DFT results

r2SCAN predicts that Ba$_{2}$Mg$_{6}$Al$_{3}$ (P$\bar{6}$2m, hexagonal) has a 5p-projected electron count per Ba site in the occupied bands of 6.0, a DOS-weighted average of E − E$_{F}$ over occupied Ba 5p states of -13.64 eV, a 3p-projected electron count per Al site in the occupied bands of 3.5 and a DOS-weighted average of E − E$_{F}$ over occupied Al 3p states of -1.29 eV.

r2SCAN gives Y$_{5}$Sn$_{3}$ (I4/mcm, tetragonal) a 4d-projected electron count per Y site in the occupied bands of 2.0, a DOS-weighted average of E − E$_{F}$ over occupied Y 4d states of -1.73 eV, a 5s-projected electron count per Sn site in the occupied bands of 1.3, a DOS-weighted average of E − E$_{F}$ over occupied Sn 5s states of -7.56 eV, a 5p-projected electron count per Sn site in the occupied bands of 3.2 and a DOS-weighted average of E − E$_{F}$ over occupied Sn 5p states of -2.24 eV.

r2SCAN gives HoCuPb (P6$_{3}$/mmc, hexagonal) a 6p-projected electron count per Pb site in the occupied bands of 3.3 and a DOS-weighted average of E − E$_{F}$ over occupied Pb 6p states of -2.67 eV.

r2SCAN+U+rVV10 gives Rb$_{2}$CuHgBr$_{6}$ (P2$_{1}$/c, monoclinic) a 4p-projected electron count per Rb site in the occupied bands of 6.0, a normalized first moment of the occupied Rb 4p projected density of states about the VBM of -9.60 eV, a 3d-projected electron count per Cu site in the occupied bands of 9.5, a normalized first moment of the occupied Cu 3d projected density of states about the VBM of -3.35 eV, a 5d-projected electron count per Hg site in the occupied bands of 9.9 and a normalized first moment of the occupied Hg 5d projected density of states about the VBM of -6.22 eV.

r2SCAN gives Co$_{2}$PdPt$_{4}$Cu (P4mm, tetragonal) a 3d-projected electron count per Co site in the occupied bands of 7.6, a DOS-weighted average of E − E$_{F}$ over occupied Co 3d states of -2.80 eV, a 4d-projected electron count per Pd site in the occupied bands of 9.3, a DOS-weighted average of E − E$_{F}$ over occupied Pd 4d states of -2.70 eV, a 5d-projected electron count per Pt site in the occupied bands of 9.0 and a DOS-weighted average of E − E$_{F}$ over occupied Pt 5d states of -3.44 eV.

r2SCAN predicts that Y$_{3}$Zr$_{3}$CuTe$_{2}$ (P$\bar{6}$2m, hexagonal) has a 5s-projected electron count per Te site in the occupied bands of 1.6, a DOS-weighted average of E − E$_{F}$ over occupied Te 5s states of -12.68 eV, a 5p-projected electron count per Te site in the occupied bands of 4.4 and a DOS-weighted average of E − E$_{F}$ over occupied Te 5p states of -4.52 eV.

r2SCAN+rVV10 gives C$_{14}$H$_{10}$O$_{5}$ (P$\bar{1}$, triclinic) a 2p-projected electron count per C site in the occupied bands of 2.6, a normalized first moment of the occupied C 2p projected density of states about the VBM of -4.83 eV, a 1s-projected electron count per H site in the occupied bands of 0.6, a normalized first moment of the occupied H 1s projected density of states about the VBM of -6.05 eV, a 2p-projected electron count per O site in the occupied bands of 4.6 and a normalized first moment of the occupied O 2p projected density of states about the VBM of -4.18 eV.

r2SCAN gives Cu$_{6}$OF$_{11}$ (P1, triclinic) a 3d-projected electron count per Cu site in the occupied bands of 9.1, a DOS-weighted average of E − E$_{F}$ over occupied Cu 3d states of -2.32 eV, a 2p-projected electron count per O site in the occupied bands of 4.9, a DOS-weighted average of E − E$_{F}$ over occupied O 2p states of -2.59 eV, a 2p-projected electron count per F site in the occupied bands of 5.7 and a DOS-weighted average of E − E$_{F}$ over occupied F 2p states of -4.56 eV.